Crystal & Symmetry & System & Theory & Defect formation energy [eV] \\
\hline
EuCd2P2 & P-3m1, No. 164 & neutral V_P, P-rich & r2SCAN & 2.6 \\